Computed values

ordered Al0.5In0.5Sb [P-4m2] by PBE0 (remark: doubtful: it includes the strain energy of another functional's geometry) -> InSb–AlSb mixing energy (F-43m endmembers as reference) 7.020 meV per atom